First-principles data

Formula & Symmetry & Case & Functional & MLIP-BTE ratio of four-phonon to total scattering for heat-conducting modes at T = 300 K [%] & Λ at κ_cum/κ_L = 0.5 (MLP-based phonon BTE, 300 K) [nm] & Lattice contribution to the a-axis thermal conductivity at 300 K (MLFF + BTE) [W/m·K] & BTE-calculated LTC along the b axis at 300 K using a machine-learning force field (MLFF) [W/m·K] & Lattice contribution to the c-axis thermal conductivity at 300 K from Boltzmann transport theory with a machine learning potential (MLP) [W/m·K] & observed \\
\hline
monoclinic copper germanium sulphide & No. 9 & temperature: 300 & Boltzmann equation in PET-MAD, on a structure that the potential relaxed and DFT didn't & 14.3 & 116.3 & 5.91 & 4.40 & 5.71 & thermal conductivity 1.2 W/(m K) (polycrystal, 298 K) \\
Mg2CdSe3 & Cc & temperature: 300 & Boltzmann equation in PET-MAD, on a structure that the potential relaxed and DFT didn't & 13.0 & 108.3 & 6.56 & 4.97 & 6.35 & - \\
monoclinic Al2GaP3 & No. 9 & temperature: 300 & Boltzmann equation in PET-MAD, on a structure that the potential relaxed and DFT didn't & 5.3 & 338.2 & 35.55 & 28.96 & 37.91 & - \\